DFT results

Within LAK on r2SCAN geometries, an O atom (bonded to 2 In and 1 Ga; 2.55 Å from the defect) at interstitial H (charge -1; as H on metal; nearest metals Zn at 1.7 Å, In at 1.8 Å, Ga at 2.9 Å, Zn at 3.0 Å and In at 3.2 Å) in InGaZnO4 with an amorphous structure (remark: such values missed their lab check; a learned potential made the glass; usually not the lowest form at this charge; includes a lasting rearrangement of the glass) is found to have an oxygen-17 quadrupolar coupling C_Q of 4.49 MHz.